Calculated properties

Compound	Functional	Remark	Result
SiI2CH3* decomposition to CH3* and SiI2* over the Si-terminated (210) facet of TiSi (lattice parameters ordered b < c < a)	rev-vdW-DF2	this method missed its lab check; further bonds break past the saddle	intrinsic activation energy of the surface step, from the adsorbed reactant 1.80 eV
the reaction Al(CH3)Cl2* → Al(CH3)Cl* + Cl* on Rh(211)	RPBE//rev-vdW-DF2	-	intrinsic activation energy of the surface step, from the adsorbed reactant 0.05 eV; transition-state energy referenced to the vapor-phase reactant -1.30 eV
the reaction TaH2(Cp)* → TaH2* + (Cp)* on Si-terminated TaSi2(10-12)	RPBE//rev-vdW-DF2	the surface itself rearranges; the path may rise further; the barrier may be far too high, as the path may not begin at the reactant's lowest pose; only an estimate, as no saddle converged	intrinsic activation energy of the surface step, from the adsorbed reactant 2.66 eV
cleavage of hydrogen from surface-bound SiH2, with SiH and H both staying adsorbed, on NiSi2(111) terminated by silicon	RPBE//rev-vdW-DF2	-	intrinsic activation energy of the surface step, from the adsorbed reactant 0.37 eV